Calculated properties

At the HSE level, a Ga dangling bond (backed by three N) with added H near the interface of SiO2 on GaN(1-100) (in the GaN, 0.6 Å away from interface 1) (remark: one site in one model; a lower structure may be missing; not checked against measurements) shows a binding energy (positive if bound) relative to interstitial H 5.7 Å into the GaN (Fermi level at the CBM of GaN) of 2.73 eV.